Ta at the Ir(111)/α-Al₂O₃(0001) coincidence interface with Al-terminated α-Al₂O₃, one impurity atom per 0.77 nm², near-coincidence match of 3:1 surface cells, in-plane rotation 30°, misfit accommodated by straining Al₂O₃ -1.1% and -1.1% by r2SCAN (remark: not checked against measurements; an idealized interface, with no sites tried inside the Al2O3; the cell's two interfaces act on each other across the thin layer) => surface segregation energy E_seg^surf relative to substitution in bulk Ir, solute on the Ir fracture surface (negative if bound) -0.45 eV
interfacial Mn in the Ir(111)/Ta-TaN(0001) coincidence interface (Ta-terminated TaN, WC structure type), one impurity atom per 1.02 nm², near-coincidence match of 16:13 surface cells, in-plane rotation 13.9°, misfit accommodated by straining TaN 2.7% and 2.7% by r2SCAN (remark: not checked against measurements; an idealized interface, with no sites tried inside the TaN; the host has moments that may be an artifact; the conductor would break within itself first) => free-surface segregation energy of a solute from a substitutional site in bulk Ir to the TaN fracture surface (negative if bound) 0.69 eV
Zn impurity at the Σ9 (114)[1-10] symmetric tilt grain boundary in face-centered cubic Ir, one solute per 1.25 nm² of boundary area by r2SCAN (remark: not checked against measurements; the parted cell's thin grains changed as it relaxed) => segregation energy to the free surface, referenced to a substitutional solute in bulk Ir, most favourable site on either fracture surface (negative favours segregation) -1.29 eV
Mo at the Ir(111)/TiN(111) coincidence interface with Ti-terminated TiN, one impurity atom per 1.02 nm², near-coincidence match of 16:13 surface cells, in-plane rotation 13.9°, misfit accommodated by straining TiN 0.8% and 0.8% by r2SCAN (remark: not checked against measurements; an idealized interface, with no sites tried inside the TiN; the conductor would break within itself first) => free-surface segregation energy of a solute from a substitutional site in bulk Ir to the TiN fracture surface (negative if bound) 3.25 eV